- gaseous ZrCl4(CO), name: carbonyltetrachlorozirconium: ωB97X-D3(BJ) min. Zr-Cl distance (centre to ligand) 2.318 Å, longest Zr–Cl distance from the central atom to a ligand 2.336 Å, Zr–C distance 2.609 Å, smallest carbon–zirconium–chlorine angle 78 degrees, maximum bond angle θ(C-Zr-Cl) 180 degrees, smallest chlorine–zirconium–chlorine angle 102 degrees